{"formula": "α-cristobalite SiO2(101) with 4.9 single silanols per nm²", "case": "band of the O-H stretch of weakly hydrogen-bonded OH bonded to Si (the lower in wavenumber of 2 such; one mode per cell) at the reacting site before the step O-SiMe3* + SiCl4 → O-SiCl3* + SiMe3Cl (earlier: SiMe3(NMe2) binds at O-H and loses NMe2 as HNMe2), 1.6 nm² cell", "xc": "r2SCAN+rVV10", "remark": "such values missed their lab check in r2SCAN+rVV10; rough for a hydrogen-bonded group", "Morse estimate of the anharmonic vibrational wave number [1/cm]": 3499}